Computed values

monoclinic CuV₃O₈ (space group No. 12) (-0.5% isotropic strain within the (010) plane) was studied in GGA-PBEsol (remark: doubtful: the result may have an error that comes from the set-up or the analysis), where its magnetization M equals 0.00 μB/atom. Within DFT-LDA, Fe2Ni2OsIr7 (space group Cmm2) is found to have a magnetization M of 0.41 μB/atom. NpSbTe (space group P4/nmm) was studied in DFT-LDA, where its magnetization M equals 1.24 μB/atom. Within GGA-PBEsol, rhombohedral TaV₂MoO₆ (space group No. 146) ((0001)-plane biaxial strain: +1.6%, cell clamped out of plane) (remark: doubtful: the cells may differ in a second way, such as a distortion that only some of them made, so their differences needn't come from the stated change) is found to have a magnetization M of 0.31 μB/atom. tetragonal Fe₃Rh₅ (space group No. 123) was studied in GGA-PBEsol, where its magnetization M equals 0.85 μB/atom. hexagonal FeSi (space group No. 194) (NiAs-type starting geometry) was studied in WC (remark: doubtful), where its magnetization M equals 0.16 μB/atom. Measurements on FeSi (phase not stated) find a saturation moment per atom of 0.1 μB (5 K, disordered alloy, per Fe atom, magnetisation measurements). cubic CrAlF₆ (space group No. 225) (in the MoAlF₆ lattice) was studied in Hartree-Fock, where its magnetization M equals 0.38 μB/atom. cubic NiCu (space group No. 221) (in the IrCu lattice) was studied in MS-B86bl, where its magnetization M equals 0.22 μB/atom. Within PBEsol+SOC, CuFeBr2I2 (space group P1) (-1% biaxial strain in the (010) plane) is found to have a magnetization M of 0.00 μB/atom. Within HSE06 hybrid DFT, monoclinic Hf₄CoSe₈ (space group No. 12) is found to have a magnetization M of 0.15 μB/atom. Within r2SCAN meta-GGA, rhombohedral LaFeO₃ (space group No. 167) (udud magnetic order) is found to have a magnetization M of 0.00 μB/atom. Experiment gives LaFeO3 (orthorhombic perovskite, Pnma) a saturation moment per atom of 0.0088 μB (single crystal, in a saturating field, weak ferromagnetic moment of canted antiferromagnet). Within r2SCAN meta-GGA, tetragonal FeNi₅ (space group No. 123) ((001)-plane biaxial strain: +3%, cell clamped out of plane) is found to have a magnetization M of 1.07 μB/atom. Within GGA-PBEsol, orthorhombic Eu₂STe (space group No. 26) is found to have a magnetization M of 3.50 μB/atom. tetragonal SrMnSb₂ (space group No. 129) was studied in GGA-PBEsol, where its magnetization M equals 0.00 μB/atom. tetragonal TiFe₂In (space group No. 123) (ferromagnetic alignment) was studied in HSE06 hybrid DFT, where its magnetization M equals 1.02 μB/atom. Within WC, Co2PtNi3 (space group P3m1) (-2.4% biaxial strain in the (0001) plane) is found to have a magnetization M of 0.92 μB/atom.